DFT results

phosphorus(III) oxide (R3m) | DSH | calculated smallest direct gap 7.613 eV